First-principles data

wurtzite Al0.75Sc0.25N with 8.33% Si on the cation sublattice and 8.33% C on the anion sublattice (stress-free, one quasi-random Al32Sc12Si4C4N44 cell) was studied in r²SCAN+rVV10, where its static dielectric constant perpendicular to c at fixed strain equals 9.46 and its static relative permittivity εr along c at constant strain equals 12.90.
Within r2SCAN, wurtzite AlN with Hf on 6.25% of the cation sites and compensating vacancies on 2.08% of the cation sites ((0001) film at +3% biaxial strain, one quasi-random Al44Hf3N48 cell) (remark: not checked against measurements) is found to have a static dielectric constant perpendicular to c at fixed strain of 8.79 and a static relative permittivity εr along c at constant strain of 10.96.